Calculations on the C-Ca pair (C_Al–Ca_Al) in alpha-Al₂O₃ (charge -1, spin 1/2, about C1 symmetry, nucleus: Al with 6 O at 1.83 to 1.97 Å, 2.7 Å from the atom with the most spin) with DD-PBE0 on HSE06 geometries (remark: the sign means little, as η is near 1) yield a ²⁷Al CQ of -1.25 MHz. Calculations on the Ge-Y pair (Ge_Al–Y_Al) in AlN (charge 0, spin 1/2, about C1 symmetry, nucleus: Al with 4 N at 1.83 to 1.91 Å, 3.19 Å from the atom with the most spin) with PBEsol on HSE06 geometries (remark: this charge is never the stable one) yield a ²⁷Al CQ of 3.23 MHz and a spin density integrated over the atom's Voronoi cell of 0.009 electrons.